{"formula": "ScGe2SbS5", "case": "2D slab, biaxial strain ε∥ = +2%", "xc": "TPSS", "remark": "doubtful", "VBM depth below vacuum [eV]": 6.62}